First-principles data

- reaction MoO2(acac)2* → MoO(acac)2* + O* on Mo(110) precovered with 4.6 NH per nm², 1.75 nm² cell, acac: acetylacetonate: rev-vdW-DF2 (remark: the barrier may be too high, as the path starts above the reactants' lowest state; the layer rearranges into a higher form than its reference, and a lower one may exist) Mo-O bond length in the transition state (breaking bond) 3.02 Å, imaginary frequency of the transition state (magnitude, rigid slab) 175 cm⁻¹, net adsorbate charge at the transition state from Bader analysis -2.62 e, ZPE correction to the forward barrier -0.02 eV